DFT results

## SrSn3S4 (Pm)
r²SCAN+rVV10 results
total magnetic moment per atom: 0.0 μB per atom

## magnesium mercury sulfide (Mg2HgS3) (Fdd2)
r2SCAN results
shear modulus μ: 19 GPa
Young modulus: 51 GPa

## hafnium telluride (Hf2Te3) (R-3)
r²SCAN+rVV10 results
transport spin polarization (negative if minority spins dominate): 0.00 %
root-mean-square band velocity at EF: 4.59 10⁵ m/s
minimum plasma frequency over all directions: 0.78 eV
ρ × λ: 32.0 10⁻¹⁶ Ω m²
ρλ figure of merit along the optimum axis: 22.1 10⁻¹⁶ Ω m²
ρλ along the worst axis: 300.2 10⁻¹⁶ Ω m²

## indium niobium oxide (InNb3O9) (P21/c)
r²SCAN+rVV10 results
mean atomic volume: 13 Å³/atom